Formula  System  Functional  Remark  Result
thermal ALD of Mo on Mo(110) from MoH2(EtCp)2, then O3, then H2  doses: 10 Pa for 2 s then 100 Pa for 10 s then 100 Pa for 10 s, with 5 s purges  a mean-field microkinetic model on r2SCAN+rVV10//rev-vdW-DF2 (worse than guessing on published processes)  this model missed its lab check; the precursor already loosens a ligand as it lands; the model has no sink for the precursor's carbon, so any that stays limits growth; saturation is unsure, as dense layers rebuild the surface; self-limited growth, with solid MoO2 favoured; not yet steady  net Mo growth per cycle (300 °C) 0.62 atoms/nm²
three-step thermal ALD process for MoSi$_2$ with a MoF$_6$ dose, a SiHCl$_3$ dose and a H$_2$ dose, in that order, on Mo/Si-terminated tetragonal MoSi$_2$(110)  doses: 10 Pa for 2 s then 100 Pa for 10 s then 100 Pa for 10 s, with 5 s purges  a mean-field microkinetic model on RPBE//rev-vdW-DF2 (worse than guessing on published processes)  this model missed its lab check; some by-products' volatility is assumed; saturation is unsure, as dense layers rebuild the surface; no growth of MoSi2; that may be false, as this functional puts deposition too far uphill; a gap in growth may be false, as a full layer can jam in the model  net Mo growth per cycle (200 °C) 0.00 atoms/nm²; net Si growth per cycle (200 °C) 0.00 atoms/nm²